{"compound": "gaseous benzaldehyde", "system": "C atom (bonded to H and 2 C; C-C 1.38 to 1.39 Å; one of 2 alike), single molecule in vacuum", "method": "r2SCAN+rVV10", "bond length C-H [Å]": 1.08}
{"compound": "gas-phase reaction Zr2Cl8 → 2 ZrCl4", "method": "ωB97M(2)//PBE0-D3(BJ)", "remark": "not checked against measurements", "dissociation enthalpy at 298 K [kJ/mol]": 45.3}
{"compound": "CH3C(CH2)CH3 adsorbed on Ru(10-11)", "method": "rev-vdW-DF2", "remark": "this method missed its lab check", "adsorption energy (negative if bound) [eV]": -1.59, "formation energy (against CH4(g) and H2(g)) [eV]": 1.71}
{"compound": "dissociation of BHBr into BH and Br in the gas phase", "method": "B2GP-PLYP-D3(BJ)//ωB97X-D3(BJ)", "remark": "not checked against measurements", "bond dissociation energy at 0 K [eV]": 3.71}
{"compound": "Cu2O(100) with 5.6 bridging OH per nm² (a model of copper's native oxide)", "system": "reaction BuPO3H2 → O2P(OH)Bu* + H* (by O-H scission; BuPO3H2 = butylphosphonic acid), 1.43 nm² cell", "method": "r2SCAN+rVV10", "remark": "this method missed its lab check on barriers; a lower path may exist", "activation barrier (from the adsorbed state) [eV]": 0.60, "transition-state energy (relative to the separated reactants) [eV]": -1.06}
{"compound": "wurtzite GaN (11-20) slab model (space group P63mc, 10 cation layers, no substrate)", "system": "in-plane lattice constants optimized, areas taken before relaxation, unpassivated", "method": "PBEsol on r2SCAN+rVV10 geometries", "remark": "not checked against measurements", "surface energy (mean of both faces) [J/m²]": 1.86, "energy relative to the bulk wurtzite (P63mc) phase [meV per cation]": 332.8, "magnitude of the difference between its faces' vacuum levels [eV]": 0.00}
{"compound": "AlCl3 adsorbed on amorphous Si3N4 with 4.3 NH2 and 4.3 NH per nm²", "system": "coverage 0.86 per nm², intact", "method": "ωB97M-V//r2SCAN+rVV10", "remark": "not checked against measurements; one small patch, and a learned potential made the glass; counts from the monomer, though the vapour can be largely dimers; the surface is metastable, as it has a lower form", "adsorption energy (negative if bound) [eV]": -2.56}
{"compound": "amorphous InGaZnO_x (In/Ga/Zn molar ratio 2/1/2)", "system": "O atom (neighbours Zn at 1.93 Å (which has 4 O), Zn at 1.98 Å (4 O), Zn at 2.00 Å (4 O), In at 2.11 Å (5 O); 2.29 Å from the defect) at an O vacancy (charge +2; the missing O was bonded to 1 Ga and 3 Zn; nearest metals Ga at 1.8 Å, Zn at 2.0 Å, Zn at 2.2 Å, Zn at 2.7 Å and In at 3.6 Å)", "method": "HSE06 on r2SCAN geometries", "remark": "such values missed their lab check; a learned potential made the glass", "quadrupole coupling C_Q of ¹⁷O [MHz]": -2.35, "field-gradient asymmetry η": 0.56}
{"compound": "Ru45Ta30C25 as a non-crystalline solid", "system": "liquid-quenched, without atomic vibrations", "method": "PBEsol + Kubo-Greenwood", "remark": "the same calculation in r2SCAN missed its lab check on glasses; a learned potential made the glass", "residual resistivity [μΩ cm]": 176}
{"compound": "bare Cu(111) slab", "system": "Sb atom (bonded to 3 Cu of the surface) of reacted SbCl3 (split into Sb (on Cu) and 3 × Cl (on Cu)), at a coverage of 1.14/nm²", "method": "r2SCAN on r2SCAN+rVV10 geometries", "remark": "other products may be lower", "Bader charge of Sb (ground state) [e]": 0.12, "Bader charge of Sb (with the core hole, counting its charge) [e]": -0.16, "adsorbate's gain of Bader electrons with the core hole (which overstates the charge transfer)": 1.28}
{"compound": "an isolated pair of neutral Ti and Pt atoms", "system": "lowest electronic state found, head-on collision, by centre-of-mass energy", "method": "scalar-relativistic LDA", "remark": "not checked against measurements", "distance of closest approach (at 300 eV) [Å]": 0.851, "distance of closest approach (at 1000 eV) [Å]": 0.635, "distance of closest approach (at 3000 eV) [Å]": 0.4538}
{"compound": "C15 CaPd2", "space_group": "Fd-3m", "system": "relaxed using the r2SCAN functional", "method": "r2SCAN + Boltzmann transport with a constant mean free path", "remark": "not checked against measurements", "transverse orbital magnetoresistance Δρ/ρ (averaged over three axes, with field times mean free path at 100 T nm) [%]": 2.4, "transverse orbital magnetoresistance Δρ/ρ (averaged over three axes, with field times mean free path at 1000 T nm) [%]": 79, "longitudinal orbital magnetoresistance Δρ/ρ (averaged over three axes, with field times mean free path at 100 T nm) [%]": 1.4, "longitudinal orbital magnetoresistance Δρ/ρ (averaged over three axes, with field times mean free path at 1000 T nm) [%]": 32}
{"compound": "the aqueous reaction H2O2 + GeF(OH)3 → HF + Ge(OH)3(OOH)", "system": "undissociated molecules at 1 mol/L in pure water, no explicit solvent", "method": "LC-ωPBE-D3(BJ)/SMD//B3LYP-D4", "remark": "checked against only a few measurements; the continuum hydrates HF too weakly", "Gibbs energy of reaction at 25 °C [kJ/mol]": 45.2}
{"compound": "gas-phase dissociation AlMe(SH) → AlMe + SH", "method": "ωB97M-V//ωB97X-D3(BJ)", "remark": "not checked against measurements", "bond dissociation energy at 0 K [eV]": 2.44}
{"compound": "zinc-blende SiC (3C, F-43m) containing 4.5×10²⁰ Sb atoms/cm³ in place of 0.926% of the C atoms", "system": "periodic dopants in the neutral charge state, lattice vectors of the r2SCAN-relaxed undoped host, spin-orbit effects omitted", "method": "r²SCAN", "remark": "not checked against measurements", "Fermi level above the conduction band edge [eV]": 0.262}
{"compound": "wurtzite Al0.75Sc0.25N with Y on 16.7% of the cation sites", "system": "(0001) film at +1% biaxial strain, one quasi-random Al28Sc12Y8N48 cell", "method": "r2SCAN+rVV10", "mean Born effective charge of N (perpendicular to c) [e]": -2.83, "mean Born effective charge of N (along c) [e]": -3.01}
{"compound": "the aqueous equilibrium [Si(C2H3O2)(OH)3] + H2O ⇌ [Si(C2H3O2)(OH)4]⁻ + H⁺", "system": "ligand, in any protonation state: acetate", "method": "ωB97M-V/SMD//B3LYP-D4 with 12 explicit outer waters", "remark": "this method missed its lab check; the method's mean absolute error on like measurements is 1.6 log units", "pKa at 25 °C": 7.3, "standard Gibbs energy of reaction at 25 °C [kJ/mol]": 41.7}
{"compound": "electron-induced loss of a singly charged chlorine cation from gas-phase SnHCl3 leaving neutral SnHCl2 and 2 free electrons", "method": "ωB97M-V//ωB97X-D3(BJ)", "remark": "not checked against measurements", "thermochemical threshold energy at 0 K [eV]": 16.73}
{"compound": "zinc blende indium(III) phosphide", "system": "Au(In), defect charge -2, concentration 1e20 cm⁻³, carrier-phonon scattering not included", "method": "HSE06 (partly with r2SCAN force constants) + T-matrix and Boltzmann transport", "remark": "the same calculation in r2SCAN missed its lab check on dopants that give free carriers; the defect's scattering is probably a little low", "mean phonon-defect scattering rate (0.5 THz) [ns⁻¹]": 0.057, "mean phonon-defect scattering rate (1 THz) [ns⁻¹]": 8.7, "mean phonon-defect scattering rate (1.5 THz) [ns⁻¹]": 44, "mean phonon-defect scattering rate (2 THz) [ns⁻¹]": 36, "mean phonon-defect scattering rate (3 THz) [ns⁻¹]": 46}
{"compound": "hydroxylated bixbyite In2O3(111) slab with 3.4 OH_br per nm² plus 1.1 adsorbed HF per nm²", "system": "lateral cell area of 1.78 nm²", "method": "r2SCAN+rVV10", "remark": "a rebuilt layer, which a real surface needn't reach", "highest occupied level of the slab's upper half (relative to vacuum) [eV]": -6.31, "lowest unoccupied level of the slab's upper half (relative to vacuum) [eV]": -4.56}
{"compound": "the gas-phase ligand exchange IrF6 + SiH2Cl2 → IrClF5 + SiH2ClF", "method": "ωB97M-V on a saddle from the learned potential OrbMol-v2", "remark": "not checked against measurements; DFT didn't confirm this saddle; strong spin-orbit coupling is left out", "transition-state electronic energy relative to the separated reactants (quartet path, step 1 of 2) [kJ/mol]": 106.4}
{"compound": "Ru2Al3", "space_group": "I4/mmm", "system": "randomly distributed Ru_Al substitutional defects, c = 12.0/100 per lattice site, or 20% relative to Al sites only", "method": "GGA-PBEsol", "remark": "a cell changed shape, which a film might not allow", "shortest distance from Al to the nearest Al [Å]": 2.59, "shortest distance from Al to the nearest Ru [Å]": 2.44, "shortest distance from Ru to the nearest Ru [Å]": 2.41}
{"compound": "an isolated pair of neutral Cr and Cs atoms", "system": "lowest electronic state found, relative to the separate atoms", "method": "scalar-relativistic ωB97M-V", "remark": "not checked against measurements", "interaction energy (0.7 Å apart) [eV]": 651.7, "interaction energy (0.8 Å apart) [eV]": 410.0, "interaction energy (0.9 Å apart) [eV]": 266.0, "interaction energy (1 Å apart) [eV]": 171.9, "interaction energy (1.1 Å apart) [eV]": 112.4, "interaction energy (1.2 Å apart) [eV]": 75.93}
{"compound": "perovskite SrTiO3 with 1 Na for Sr and 1 F for O in 4 formula units", "system": "lowest arrangement found, stress-free, space group Cm, pseudocubic axes a ≤ b ≤ c, single domain at 0 K and fixed strain", "method": "GGA-PBEsol", "remark": "the same calculation in r2SCAN+rVV10 missed its lab check; the cell is polar, so this may be a frozen ferroelectric's response; its symmetry isn't settled; omits the quantum motion that keeps real SrTiO3 non-polar", "permittivity between fields of ±1 MV/cm (along b)": 128, "polarization induced by 1 MV/cm (along b) [μC/cm²]": 11.21, "energy density stored at 1 MV/cm (along b) [J/cm³]": 3.82}
{"compound": "otherwise clean 2×1-reconstructed Ge(001) with the first atom's dimer partner replaced by one Sn atom", "system": "reaction H* + H* → H2(g) (recombinative desorption) at neighbouring atoms of two dimers in one row (Ge-H and Ge-H), 2.56 nm² slab cell", "method": "transition-state theory on r2SCAN+rVV10", "remark": "this method missed its lab check on barriers", "log10 of the rate constant of crossing the barrier in s⁻¹ (300 °C)": 0.3, "log10 of the rate constant of crossing the barrier in s⁻¹ (400 °C)": 2.2, "log10 of the rate constant of crossing the barrier in s⁻¹ (500 °C)": 3.6}
{"compound": "H/W(110) at a coverage of 14.2 atoms/nm²", "system": "recoil ejection of W from the surface, kick along the outward normal to the W atom, which has 10 W-W and 3 W-H bonds to the surface and lies 1.10 Å below the highest atom, 0.85 nm² cell at 0 K, one trajectory after a recoil of 11.39 eV", "method": "r2SCAN molecular dynamics", "greatest force pulling the W back [eV/Å]": 4.09, "rise of the W at the greatest force [Å]": 1.87, "angle of its flight from the normal (as the W comes clear) [degrees]": 35, "kinetic energy of its lateral motion (as the W comes clear) [eV]": 0.20, "kinetic energy of the slab (as the W comes clear) [eV]": 0.86, "largest displacement in the slab (as the W comes clear) [Å]": 0.36}
{"compound": "the gas-phase dissociative electron attachment e⁻ + AsH2(OEt) → AsH(OEt) + H⁻", "method": "PBE0-D3(BJ)//ωB97X-D3(BJ)", "remark": "not checked against measurements", "thermochemical threshold energy at 0 K [eV]": 2.29}
{"compound": "YCu4Al8", "space_group": "I4/mmm", "system": "relaxed using the r2SCAN functional", "method": "PBEsol + Boltzmann transport with a constant mean free path", "remark": "the same calculation in r2SCAN missed its lab check", "apparent carrier density from the size of the mean Hall coefficient at 295 K [×10²² cm⁻³]": 19.7, "Hall mobility at 295 K per nm of mean free path [cm²/(V s)]": 0.184}
{"compound": "one Ti atom on unsupported monolayer h-BN with a hole formed by removing one N and its three neighbours, its 6 rim atoms replaced with O", "method": "HSE06+rVV10 on r2SCAN+rVV10 geometries", "remark": "the same calculation in r2SCAN+rVV10 missed its lab check", "binding energy (at its deepest site, against the free atom, positive if bound) [eV]": 0.81, "energy relative to the free atom (at the transition state for passing through) [eV]": -0.79, "energy relative to an adatom on the pristine sheet (at its deepest site) [eV]": -0.12, "energy relative to an adatom on the pristine sheet (at the transition state for passing through) [eV]": -0.09}
{"compound": "gaseous PhSH⁺", "system": "doublet, cation of: benzenethiol", "method": "ωB97X-D3(BJ)", "lowest Hirshfeld spin population on one CH group": -0.03, "highest Hirshfeld spin population on one CH group": 0.25}
{"compound": "GaEt3 adsorbed on a free monolayer of MoS2, with one top S in 16 missing", "system": "coverage 0.72 per nm², intact", "method": "r2SCAN+rVV10", "shortest nonbonded distance from adsorbate Ga to surface S [Å]": 3.05}
{"compound": "gaseous ZnCl(NiPr2)", "system": "name: chloro(diisopropylamido)zinc", "method": "binary-encounter-Bethe (BEB) theory on Hartree-Fock orbitals with an ωB97M-V threshold", "remark": "not checked against measurements", "total electron-impact ionization cross section at 8 eV [Å²]": 0.0405, "total electron-impact ionization cross section at 10 eV [Å²]": 0.425, "total electron-impact ionization cross section at 12 eV [Å²]": 0.812, "total electron-impact ionization cross section at 15 eV [Å²]": 2.72, "total electron-impact ionization cross section at 20 eV [Å²]": 7.68, "total electron-impact ionization cross section at 30 eV [Å²]": 15.1}